[RPBE] hcp Ta [P6₃/mmc, #194]: min. optical phonon freq. at Γ (imag. as negative) = -64.35 cm-1
[DFT (LDA)] VFe₃N [P4/mmm, #123] (remark: doubtful): formation energy from the elements = -0.41 eV/atom
[DFT (PBE)] SrAl2TiO6 [P4/mmm]: crystal density = 4.686 g/cc, average distance from each atom to its closest neighbor = 1.980 Å, a = 3.700 Å, lattice parameter c = 7.388 Å, avg. NN distance at the Ti site (12 neighbors) = 2.499 Å
[DFT (PBEsol)] SrNbSbS₆ [P312, #149], uniaxial strain ∥ [0001]: +3%, transverse dimensions constant: calculated E_gap = 0.00 eV
[LAK] Fe₄Co₃Pt [P4/mmm, #123], fixed Fe₄Co₃Ni cell: magnetic moment = 2.25 μB/atom
[DFT (PBEsol)] NaCl-type SnSb: bulk modulus = 60 GPa
[PET-OMat-S (machine-learned potential)] cristobalite-type BAsO4 [I-4], -1.5% biaxial strain in the (110) plane: elastic strain energy = 2.046 meV atom⁻¹, mean biaxial stress (tension positive) = -1.841 GPa
[BLYP] Sn2GeSiO8 [Pmmm], +1.5% shear strain between [010] and [100]: calculated E_gap = 0.00 eV
[PET-MAD-S 1.6 (machine-learned potential)] Hf2Mo3C5 [R-3m], +3% biaxial strain in the (0001) plane: volume = 11.5 A^3/atom
[MACE-MPA-0 (machine-learned potential)] tetragonal ZrH₂ (remark: doubtful: it relaxed to a cell whose proportions differ from the given one's by over 8%): formation energy from the elements = -0.63 eV/atom; vs lab value: formation enthalpy -0.585 eV/atom (298 K, decomposition pressures)
[HSE03] CoC₂N₂S₂, two-dimensional crystal, in-plane uniaxial ε = +1.5%, ⊥ shortest lattice translation: magnetic moment = 0.14 μB/atom
[PBE0@PBE] WSSe, sheet (remark: doubtful): E_vac − E_VBM = 6.40 eV
[DFT (PBEsol)] Li₄Cu₂GeSb [P4̄m2, #115], biaxially strained by +2.4% in the (100) plane: electronic density of states near the Fermi level (within about 0.2 eV) = 0.210 states/eV per atom
[PET-OMat-S (machine-learned potential)] PdSiC [F4̄3m, #216]: formation energy from the elements = 1.11 eV/atom
[PET-OMat-S (machine-learned potential)] ordered TaTiSi₁.₅Ge₀.₅ [Pm, #6]: formation energy from the elements = -0.35 eV/atom
[SevenNet-l3i5 (machine-learned potential)] CoZn₅O₆ [P3m1, #156]: bulk modulus = 129 GPa